Computed values

Crystal & System & Functional & Remark & BE(O 1s) relative to E_vac of the surface prior to adsorption (single-line experimental calibration) [eV] & ΔE_B(O 1s) relative to the substrate line [eV] \\
\hline
hydroxylated (-111) surface of monoclinic HfO2 with 2.3 terminal and 2.3 bridging OH groups per nm² & surface O atom (bonded to 2 Hf, and to Ru of the adsorbate; 0.7 Å below the adsorbate-free surface's top heavy atom) beside the adsorbed product of the step O-H* + RuCp2 → O-Ru(C5H5)* + CpH, at a coverage of 0.76/nm² & PBEsol ΔSCF on r²SCAN+rVV10 geometries & its lab check passed, but had no case like this; the product may have lower forms & 535.04 & -0.31 \\
hydroxylated α-Al2O3(0001) (15.3 bridging OH/nm²) & O atom (bonded to C and Hf; accepting an H bond from O; one of 3 alike) of intact adsorbed Hf(OMe)4, at a coverage of 0.73/nm² & HSE06 ΔSCF on r²SCAN+rVV10 geometries & its lab check passed, but had no case like this & 535.01 & 0.86 \\
hydroxylated monoclinic ZrO2(-111) surface (4.5 bridging OH/nm²) & O atom (in C6H18N3O3Zr; bonded to C and O) of the adsorbed product of the step O-Zr(NMe2)3* + O3 → O-Zr(NMe2)2(NMeCH2-OOOH)* (earlier: Zr(NMe2)4 binds at O-H and loses NMe2 as HNMe2), at a coverage of 0.75/nm² & PBEsol ΔSCF on r²SCAN+rVV10 geometries & its lab check passed, but had no case like this; the product may have lower forms; less sure, as electrons probably drifted into a level that the hole pulls down & 538.27 & 3.44 \\
α-cristobalite SiO2(101) with 4.9 single silanols per nm² & surface O atom (bonded to H and Si, and to Hf of the adsorbate; 0.2 Å below the adsorbate-free surface's top heavy atom) beside the adsorbed product of the step O-Hf(MeCp)2(OMe)* + O3 → O-Hf(MeCp)(OMe)(MeCpO3)* (earlier: Hf(MeCp)2Me(OMe) binds at O-H and loses Me as CH4), coverage 0.61 per nm² & PBEsol ΔSCF on r²SCAN+rVV10 geometries & its lab check passed, but had no case like this; the product may have lower forms & 538.85 & 0.91 \\